Calculated properties

A C atom (in C4H8O; bonded to 2 H and 2 C; one of 2 alike) of reacted butanal (turned into C5H11O (with CH3 from the slab, on Si)) on α-cristobalite SiO2(101) surface with 2.4 OSi(CH3)3 and 2.4 OH groups per nm² (coverage 0.61 per nm²) was studied in HSE06 ΔSCF on r2SCAN+rVV10 geometries (remark: not checked against measurements; one of several forms of this termination; other products may be lower), where its core-level C 1s binding-energy shift (relative to C bonded to 2 H and 2 C in gaseous butanal, 1.52 and 1.52 Å from its heavy neighbours) equals -1.21 eV.
Within PBEsol ΔSCF on r2SCAN+rVV10 geometries, a C atom (in C2H5O; bonded to 3 H and C) of reacted EtOH (split into C2H5O (on Ta) and H (on Ta)) on bare Ta(110) (coverage 0.81 per nm²) (remark: not checked against measurements; other products may be lower) is found to have a core-level C 1s binding-energy shift (relative to C bonded to 3 H and C in gaseous EtOH, after adding the adsorbate-free surface's work function) of -0.97 eV.
Within PBEsol ΔSCF on r2SCAN+rVV10 geometries, a C atom (bonded to H and 2 C, and to 2 Ir of the surface; C-C 1.45 to 1.48 Å, C-surface Ir 2.14 to 2.34 Å) of intact adsorbed CoCp2 on Ir(111) (clean surface) (coverage 0.98 per nm²) (remark: not checked against measurements; partly dissociated, with a bond stretched by over 18%) is found to have a C 1s binding energy shift relative to C bonded to 4 H in gas-phase CH4, with the work function of the adsorbate-free surface added of -0.31 eV.
A C atom (bonded to 3 H and C; C-C 1.54 Å) of intact adsorbed GaEt3 on bare amorphous InGaZnO4 substrate (coverage 0.86 per nm²) was studied in HSE06 ΔSCF on r2SCAN+rVV10 geometries (remark: not checked against measurements; one small patch, and a learned potential made the glass; partly dissociated, with a bond stretched by over 18%; at best metastable, as a reacted form is lower), where its C 1s CLS (zero at C attached to 3 H and C in gas-phase Et3Ga) equals 0.68 eV.
Within RPBE ΔSCF on r2SCAN+rVV10 geometries, a C atom (bonded to 3 H and Ga, and to Ru of the surface; one of 3 alike) of intact adsorbed GaMe3 on Ru(0001) (clean surface) (coverage 0.99 per nm²) (remark: not checked against measurements; at best metastable, as a reacted form is lower) is found to have a C 1s core-level shift relative to C bonded to 3 H and Ga in gas-phase GaMe3, with the work function of the adsorbate-free surface added of -1.24 eV.
Within RPBE ΔSCF on r2SCAN+rVV10 geometries, a C atom (bonded to 2 H and C, and to 3 W of the surface) of intact adsorbed (2,4-dimethylpentadienyl)(ethylcyclopentadienyl)ruthenium on W(110) (clean surface) (coverage 0.88 per nm²) (remark: not checked against measurements; partly dissociated, with a bond stretched by over 18%) is found to have a core-level C 1s binding-energy shift (relative to C bonded to 2 H, C and Ru in gaseous Ru(EtCp)(dmpd), after adding the adsorbate-free surface's work function) of 0.47 eV.
A C atom (in C5H8O2; bonded to 3 H and C; one of 2 alike) of reacted acetylacetone (enol) (inserted into a surface Si-Si bond) on Si(100)-(2×1):H,OH with one of each on every dimer and all OH along the same edge of the row (coverage 0.85 per nm²) was studied in PBEsol ΔSCF on r2SCAN+rVV10 geometries (remark: not checked against measurements; other products may be lower), where its C 1s XPS chemical shift vs. C bonded to 3 H and one C (1.50 Å bond to its heavy neighbor) in gaseous acetylacetone equals -1.88 eV.
Within r2SCAN ΔSCF on r2SCAN+rVV10 geometries, a C atom (in a molecule with no bond to the surface; bonded to 2 H, O and C) of intact adsorbed EtOH on hydroxylated (0001) surface of α-Al2O3 with a bridging OH density of 15.3 nm⁻² (coverage 0.73 per nm²) (remark: not checked against measurements) is found to have a core-level C 1s binding-energy shift (relative to C bonded to 2 H, O and C in gaseous EtOH) of -1.13 eV, an initial-state part of the C 1s shift (relative to C bonded to 2 H, O and C in gaseous EtOH) of -0.18 eV and a final-state (screening) part of the C 1s shift (relative to C bonded to 2 H, O and C in gaseous EtOH) of -0.95 eV.
Within PBEsol ΔSCF on r2SCAN+rVV10 geometries, a C atom (bonded to 3 H and Al; one of 2 alike) of intact adsorbed AlMe2(OiPr) on bare TiN(100) surface (coverage 0.86 per nm²) (remark: not checked against measurements; the hole is probably overscreened in this small cell) is found to have a ΔBE (C 1s, adsorbate-free surface WF added) vs. C bonded to 3 H and Al in the gas-phase DMAI monomer, AlMe2(OiPr) of -2.28 eV.
A C atom (bonded to H, 2 C and Mg; one of 6 alike) of intact adsorbed MgCp2 on amorphous HfO2 with 6.7 OH per nm² (coverage 0.84 per nm²) was studied in r2SCAN ΔSCF on r2SCAN+rVV10 geometries (remark: not checked against measurements; one small patch, and a learned potential made the glass; partly dissociated, with a bond stretched by over 18%), where its C 1s binding energy minus that of C bonded to H, 2 C and Mg in gaseous MgCp2 equals -1.95 eV, its initial-state part of the C 1s shift (relative to C bonded to H, 2 C and Mg in gaseous MgCp2) equals -0.97 eV and its final-state (screening) part of the C 1s shift (relative to C bonded to H, 2 C and Mg in gaseous MgCp2) equals -0.98 eV.
Within PBEsol ΔSCF on r2SCAN+rVV10 geometries, a C atom (in C5H9O2; bonded to H, O and 2 C) of reacted acetylacetone (enol) (turned into C5H9O2 (with H from the slab, on Si)) on H/Si0.5Ge0.5(100)-(2×1) with two H per dimer, one on each atom (coverage 0.82 per nm²) (remark: not checked against measurements; one random arrangement of the alloy; other products may be lower) is found to have a ΔEb(C 1s) relative to the C site in an isolated Hacac molecule bonded to O and 2 C (non-H neighbors at 1.31, 1.38 and 1.49 Å) of -1.94 eV.
Within r2SCAN ΔSCF on r2SCAN+rVV10 geometries, a C atom (bonded to H, 2 C and Co; one of 5 alike) of intact adsorbed CoCp(CO)2 on Rh(111) (clean surface) (coverage 1.01 per nm²) (remark: not checked against measurements; at best metastable, as a reacted form is lower) is found to have a core-level C 1s binding-energy shift (relative to C bonded to H, 2 C and Co in gaseous CoCp(CO)2, after adding the adsorbate-free surface's work function) of -1.73 eV, an initial-state part of the C 1s shift (relative to C bonded to H, 2 C and Co in gaseous CoCp(CO)2, after adding the adsorbate-free surface's work function) of 0.81 eV and a final-state (screening) part of the C 1s shift (relative to C bonded to H, 2 C and Co in gaseous CoCp(CO)2, after adding the adsorbate-free surface's work function) of -2.54 eV.
Within PBEsol ΔSCF on r2SCAN+rVV10 geometries, a C atom (bonded to 3 H and O) of intact adsorbed MeOH on Mo(110), with half a layer of O in threefold hollows (2×1) (coverage 0.89 per nm²) (remark: not checked against measurements) is found to have a core-level C 1s binding-energy shift (relative to C bonded to 3 H and O in gaseous MeOH, after adding the adsorbate-free surface's work function) of -0.74 eV.
A C atom (in C3H8N; bonded to 3 H and N) of the adsorbed product of the step Hf(NEtMe)4 → Hf(NEtMe)3* + NEtMe* on p(2×2) asymmetric-dimer reconstruction of clean Ge(100) (coverage 0.78 per nm²) was studied in PBEsol ΔSCF on r2SCAN+rVV10 geometries (remark: not checked against measurements; the product may have lower forms), where its carbon 1s core-level shift (CLS) from the C site with 3 H and one N as nearest neighbours in an isolated Hf(NEtMe)4 molecule equals -0.65 eV.